Simulation summary

Cs2LiCrH6 (P-3m1), ferromagnetic (10-10) planes stacked antiferromagnetically by revTPSS (remark: doubtful: it includes the strain energy of another functional's geometry) → energy relative to the ferromagnetic start -3.57 meV per Cr atom
Sr2Cr2O5 (Pmmm), no spin by revTPSS (remark: doubtful: it includes the strain energy of another functional's geometry) → energy relative to the ferromagnetic start 467.8 meV per Cr atom
CrPd3Au (C2/c), spin-unpolarized by r2SCAN-L (remark: doubtful: it includes the strain energy of another functional's geometry) → energy relative to the ferromagnetic start 1008 meV per Cr atom
Cr2Pd3Pt3 (Fmmm), no spin by r2SCAN (remark: doubtful: it includes the strain energy of another functional's geometry) → energy relative to the ferromagnetic start 1476 meV per Cr atom